PBE gives the Zn2CdO3 (100) surface in Cmc21 (10.2 Å film) an electron affinity of 5.36 eV.
PBE gives the (11-20) surface of HgCdSTe in R3m (6.7 Å film) an electron affinity of 4.18 eV.
r2SCAN+D3(BJ) gives a sheet of GeSSe in P3m1 (1 layer) (remark: doubtful) an electron affinity of 5.53 eV.
WC gives the Mg3F2Br4 (100) surface in I4/mmm (11.6 Å film) an electron affinity of 3.53 eV.